crystal & case & theory & remark & stable charge across the gap of Ge [e] \\
\hline
an O vacancy near the interface of HfO2 on Ge(001) & 5.8 Å into the amorphous HfO2 from interface 2, the lower (001) face of Ge against HfO2, at a site bonded to 4 Hf & HSE06 & one site in one model; shallow levels aren't counted; includes a wider rearrangement of the stack; a lower structure may be missing & 2 \\
an O vacancy near the interface of GeO2 on Ge(001) & 1.5 Å into the amorphous GeO2 from interface 1, at a site bonded to 2 Ge & HISS & one site in one model; shallow levels aren't counted & 0.00 \\